First-principles data

a mean-field microkinetic model on r2SCAN+rVV10//rev-vdW-DF2 (worse than guessing on published processes) predicts that thermal-mode ALD Ru on Ru(0001) (precursor: RuOF₄, co-reactant: HCHO) (doses: 10 Pa for 2 s then 100 Pa for 10 s, with 5 s purges) (remark: this model missed its lab check; depends on steps whose barriers are unknown; the window has gaps; near this end, the outcome rests on a by-product's vapour pressure, which is very unsure) has a lowest temperature of the ALD window (scanned from 50 to 400 °C) of 175 °C.
a mean-field microkinetic model on optB88-vdW//rev-vdW-DF2 (worse than guessing on published processes) predicts that Rh deposition on a Rh(211) substrate by thermal ALD with sequential CpRh(η2-C2H4)2 and H₂O exposures (doses: 10 Pa for 2 s then 100 Pa for 10 s, with 5 s purges) (remark: this model missed its lab check; every site acts as a step edge in the model; the precursor already loosens a ligand as it lands; the model has no sink for the precursor's carbon, so any that stays limits growth) has a lowest temperature of the ALD window (scanned from 50 to 400 °C) of 225 °C.
a mean-field microkinetic model on optB88-vdW//rev-vdW-DF2 (worse than guessing on published processes) predicts that thermal ALD of Ir on Ir(211) using Ir(acac)(CO)₂ and O₃ (doses: 10 Pa for 2 s then 100 Pa for 10 s, with 5 s purges, acac: acetylacetonate) (remark: this model missed its lab check; every site acts as a step edge in the model; the precursor already loosens a ligand as it lands; the model has no sink for the precursor's carbon, so any that stays limits growth) has a lowest temperature of the ALD window (scanned from 50 to 400 °C) of 250 °C.
a mean-field microkinetic model on rev-vdW-DF2 (worse than guessing on published processes) gives thermal-mode ALD Mo on Mo(321) (precursor: MoCl₅, co-reactant: Si₂H₆) (doses: 10 Pa for 2 s then 100 Pa for 10 s, with 5 s purges) (remark: this model missed its lab check; every site acts as a step edge in the model; some by-products' volatility is assumed; the precursor may go on decomposing, so the real window may end far lower; the film may be impure; by-products leave only because the model's crowding weakens their binding) a lowest temperature of the ALD window (scanned from 50 to 400 °C) of 200 °C and a highest temperature of the ALD window (scanned from 50 to 400 °C) of 400 °C.
a mean-field microkinetic model on optB88-vdW//rev-vdW-DF2 (worse than guessing on published processes) gives thermal AB-cycle ALD of MoSi₂ (A = MoI₄, B = SiH₄) on Si-terminated tetragonal MoSi₂(112) (doses: 10 Pa for 2 s then 100 Pa for 10 s, with 5 s purges) (remark: this model missed its lab check; growth from the precursor alone may be false; saturation is unsure, as dense layers rebuild the surface; a dose's limit may be the assumed depth at some temperatures) a lowest temperature of the ALD window (scanned from 50 to 400 °C) of 325 °C and a highest temperature of the ALD window (scanned from 50 to 400 °C) of 375 °C.
a mean-field microkinetic model on optB88-vdW//rev-vdW-DF2 (worse than guessing on published processes) predicts that thermal atomic layer deposition of RhSi from RhCl₃ and then SiH₃Cl on the silicon-terminated RhSi(011) surface (MnP structure, b < a < c) (doses: 10 Pa for 2 s then 100 Pa for 10 s, with 5 s purges) (remark: this model missed its lab check; growth from the precursor alone may be false; some by-products' volatility is assumed; saturation is unsure, as dense layers rebuild the surface; a dose's limit may be the assumed depth at some temperatures) has a lowest temperature of the ALD window (scanned from 50 to 400 °C) of 100 °C and a highest temperature of the ALD window (scanned from 50 to 400 °C) of 175 °C.
a mean-field microkinetic model on r2SCAN+rVV10//rev-vdW-DF2 (worse than guessing on published processes) gives thermal ALD of TaSi2 on Si-terminated TaSi2(10-12) from TaCl5, then Si3H8 (doses: 10 Pa for 2 s then 100 Pa for 10 s, with 5 s purges) (remark: this model missed its lab check; some by-products' volatility is assumed; saturation is unsure, as dense layers rebuild the surface; near this end, may be a numerical spike) a lowest temperature of the ALD window (scanned from 50 to 400 °C) of 325 °C and a highest temperature of the ALD window (scanned from 50 to 400 °C) of 325 °C.
a mean-field microkinetic model on optB88-vdW//rev-vdW-DF2 (worse than guessing on published processes) predicts that thermal ALD of NiAl on Al/Ni-terminated NiAl(110) from Ni(CH2CHCH2)Cp, then AlI3, then H2 (doses: 10 Pa for 2 s then 100 Pa for 10 s then 100 Pa for 10 s, with 5 s purges) (remark: this model missed its lab check; the model has no sink for the precursor's carbon, so any that stays limits growth) has a lowest temperature of the ALD window (scanned from 50 to 400 °C) of 350 °C.